Computed values

crystal & space group & system & functional & lowest optical phonon at the zone centre (negative if imaginary) [cm⁻¹] \\
\hline
ordered Cd$_{0.5}$Hg$_{0.5}$Te & P$\bar{4}$m2 & (100)-plane biaxial strain: +2% & DFT (PBE) & 19.81 \\